DFT results

Nb2W3Mo4 [P-3m1], -0.5% biaxial strain in the (0001) plane
functional: r²SCAN+SOC
density of states within about 0.2 eV of the Fermi level: 0.422 states/eV per atom